{"formula": "BN", "sg": "P63/mmc", "experiment": "band gap 5.9 eV (hexagonal)", "xc": "GW (G₀W₀@PBE)", "calculated band gap [eV]": 5.3}
{"formula": "Sb2OSe2", "sg": "No. 129", "xc": "B3LYP", "remark": "doubtful: the step to a band edge, which was taken from another method's bands, may not hold here", "calculated band gap [eV]": 0.6}
{"formula": "lead tin iodide (PbSnI6)", "sg": "No. 146", "case": "+1.5% shear strain between [1-100] and [0001]", "xc": "vdW-DF-cx", "remark": "doubtful: the k-points may have missed a band edge, or a crossing of bands", "calculated band gap [eV]": 0.6}
{"formula": "TiO2", "sg": "P3221", "case": "on the lattice of SnO2", "experiment": "TiO2 (TiO2(B)): band gap 3.0 eV (n-type)", "xc": "HSE03", "calculated band gap [eV]": 4.9}
{"formula": "cubic tripotassium antimonide", "case": "at 3 GPa", "experiment": "K3Sb (cubic, Fm-3m): band gap 1.4 eV (p-type photocathode)", "xc": "GW (G₀W₀@LDA)", "calculated band gap [eV]": 2.6}
{"formula": "ordered GeS0.25Se0.5Te0.25", "sg": "No. 6", "case": "+1.2% uniaxial strain along [100]", "xc": "PBE0@PBE", "calculated band gap [eV]": 1.7}
{"formula": "ordered InP0.2As0.8", "sg": "No. 119", "case": "+3% biaxial strain in the (001) plane", "xc": "PBE", "calculated band gap [eV]": 0.0}
{"formula": "ilmenite lithium metaniobate", "case": "at 4 GPa", "experiment": "LiNbO3 (R3c) at ambient pressure: band gap 4.0 eV (approximate)", "xc": "AM05", "calculated band gap [eV]": 3.8}
{"formula": "WMoS4", "case": "sheet, -2% uniaxial strain in its plane, at right angles to a shortest lattice vector", "xc": "HSE06@PBE", "calculated band gap [eV]": 2.3}
{"formula": "cadmium gallium aluminum selenide (CdGaAlSe4)", "sg": "No. 82", "xc": "HSE06", "calculated band gap [eV]": 2.8}
{"formula": "ordered Mg0.375Hg0.625S0.875Se0.125", "sg": "No. 156", "xc": "HSE06@PBE", "calculated band gap [eV]": 0.8}
{"formula": "CuSn3O4", "sg": "P4mm", "case": "-1.6% biaxial strain in the (001) plane", "xc": "r2SCAN+rVV10", "calculated band gap [eV]": 0.0}